Calculated properties

neutral Rh atom interacting with a neutral La atom in vacuum, energies in the center-of-mass system, collision at zero impact parameter, lowest state found by scalar-relativistic r²SCAN (remark: not checked against measurements) => r_min at 300 eV 0.966 angstrom, r_min at 1000 eV 0.718 angstrom, r_min at 3000 eV 0.521 angstrom
an isolated pair of neutral Na and I atoms, lowest electronic state found, head-on collision, by centre-of-mass energy by scalar-relativistic PBE0 (remark: not checked against measurements) => r_min at 1 eV 1.911 angstrom, r_min at 3 eV 1.809 angstrom, r_min at 10 eV 1.587 angstrom, r_min at 30 eV 1.299 angstrom, r_min at 100 eV 1.000 angstrom, r_min at 300 eV 0.766 angstrom
neutral Tc atom interacting with a neutral Ag atom in vacuum, energies in the center-of-mass system, collision at zero impact parameter, lowest state found by scalar-relativistic PBE0 (remark: not checked against measurements) => r_min at 1000 eV 0.694 angstrom, r_min at 3000 eV 0.4945 angstrom
neutral Cr atom interacting with a neutral Mn atom in vacuum, energies in the center-of-mass system, collision at zero impact parameter, lowest state found by scalar-relativistic Hartree-Fock (remark: not checked against measurements) => r_min at 3 eV 1.961 angstrom, r_min at 10 eV 1.529 angstrom, r_min at 30 eV 1.180 angstrom, r_min at 100 eV 0.896 angstrom, r_min at 300 eV 0.691 angstrom, r_min at 1000 eV 0.510 angstrom
neutral Cr atom interacting with a neutral W atom in vacuum, energies in the center-of-mass system, collision at zero impact parameter, lowest state found by scalar-relativistic Hartree-Fock (remark: not checked against measurements) => r_min at 300 eV 0.841 angstrom, r_min at 1000 eV 0.631 angstrom, r_min at 3000 eV 0.4545 angstrom
neutral N atom interacting with a neutral Sb atom in vacuum, energies in the center-of-mass system, collision at zero impact parameter, lowest state found by scalar-relativistic Hartree-Fock (remark: not checked against measurements) => r_min at 1000 eV 0.4535 angstrom, r_min at 3000 eV 0.2893 angstrom
neutral V atom interacting with a neutral La atom in vacuum, energies in the center-of-mass system, collision at zero impact parameter, lowest state found by scalar-relativistic MP2 (remark: not checked against measurements; less sure, as one determinant describes the pair poorly; far from CCSD(T), as second order isn't enough) => r_min at 1 eV 1.688 angstrom, r_min at 3 eV 1.637 angstrom
neutral Mo atom interacting with a neutral Sb atom in vacuum, energies in the center-of-mass system, collision at zero impact parameter, lowest state found by scalar-relativistic r²SCAN (remark: not checked against measurements) => r_min at 1000 eV 0.705 angstrom, r_min at 3000 eV 0.504 angstrom